Computed values

Task: estimate the r2SCAN+SOC result for PtRh$_3$La$_2$P$_4$ in C222, #21.
Answer: DOS near E$_F$ (about ±0.4 eV) 0.497 states/eV per atom

Q: What does r2SCAN give for a Li$_{Pd}$ center in Zn$_2$Pd$_3$Hf$_3$ in P6$_3$/mcm, #193 (1 of 12 replaced)?
A: The DOS near E$_F$ (about ±0.4 eV) is 0.587 states/eV per atom.

Task: estimate the rev-vdW-DF2 result for NiAs-type AlP in P63/mmc.
Answer: DOS near E$_F$ (about ±0.4 eV) 0.188 states/eV per atom

Q: What does r2SCAN give for a Ru$_{Os}$ center in OsK$_2$Br$_6$ in I4/m, #87 (1 of 4 replaced)?
A: The DOS near E$_F$ (about ±0.4 eV) is 0.349 states/eV per atom, the spin polarization near the Fermi level is -98.81 %, the total spin magnetic moment of the cell is 8 Bohr magnetons and the largest single-site spin moment (m$_{max}$) is 1.474 Bohr magnetons.

Q: What does PBEsol give for Ti$_4$BaS$_8$ in R-3m, #166?
A: The DOS near E$_F$ (about ±0.4 eV) is 0.483 states/eV per atom.

Q: What does r2SCAN give for a Fe$_{Ge}$ center in Mn$_2$Ge in P6$_3$/mmc, #194 (1 of 12 replaced)?
A: The DOS near E$_F$ (about ±0.4 eV) is 0.591 states/eV per atom, the spin polarization near the Fermi level is -26.56 %, the total spin magnetic moment of the cell is 81.93 Bohr magnetons and the largest single-site spin moment (m$_{max}$) is 3.594 Bohr magnetons.

Task: estimate the r2SCAN+SOC result for a neutral Au$_{Ag}$ center in Cu$_2$AgAu$_4$ in Pbam, #55 (28-atom supercell).
Answer: DOS near E$_F$ (about ±0.4 eV) 0.307 states/eV per atom

Q: What does rVV10 give for Sn$_2$S$_3$Te in P1, #1?
A: The DOS near E$_F$ (about ±0.4 eV) is 0.237 states/eV per atom.

Task: estimate the r2SCAN+SOC result for a neutral V$_{Pd}$ center (site 3 of 5) in AuPd$_{14}$Sc in P4/mmm, #123 (32-atom supercell).
Answer: DOS near E$_F$ (about ±0.4 eV) 1.269 states/eV per atom

Q: What does vdW-DF give for Hf$_3$NaO$_6$ in Cm, #8?
A: The DOS near E$_F$ (about ±0.4 eV) is 0.312 states/eV per atom.

Task: estimate the r2SCAN+SOC result for a neutral Mg$_{i}$ center in Ta$_3$TiMg$_3$N$_8$ in R-3m, #166 (30-atom supercell).
Answer: DOS near E$_F$ (about ±0.4 eV) 0.245 states/eV per atom

Task: estimate the HSE06 result for a neutral Ta$_{Ti}$ center (site 1 of 2) in Ru$_6$NbTa$_2$Ti$_3$ in I4/mmm, #139 (24-atom supercell).
Answer: DOS near E$_F$ (about ±0.4 eV) 0.812 states/eV per atom